Simulation summary

Ni-Cu-Al compound NiCu2Al in #65, +3% biaxial strain in the (010) plane, other dimensions held by PBE → average nearest-neighbour interatomic distance 2.617 angstrom, shortest Al–X distance (X in the first shell) 2.617 angstrom, first-shell Al bond distance (max.) 2.797 angstrom
InGaSSe, free-standing 2D crystal, +2% uniaxial strain along a shortest lattice vector by PBE (remark: doubtful) → E_vac − E_VBM 5.95 eV
CdZn4Se5 (cadmium zinc selenide) in #119 by PBE+D3 (remark: doubtful: it includes the strain energy of another functional's geometry) → enthalpy of formation -0.68 eV atom⁻¹
GeSi7C8 in #160 by PBE → enthalpy of formation -0.18 eV atom⁻¹
Ge2N2O in #44 by PBE+U → theoretical energy band gap 2.84 eV
K2Au4CdS4 (potassium gold cadmium sulfide) in #72 by PBE → first-shell S bond distance (max.) 2.328 angstrom
TaSbS5 in #107 by r2SCAN → volume per atom 34.2 Å3/atom
MgZnHf2O6 (magnesium zinc hafnium oxide) in #146 by SevenNet-l3i5 (machine-learned potential) (remark: without LO-TO splitting) → top zone-centre optical mode 635 1/cm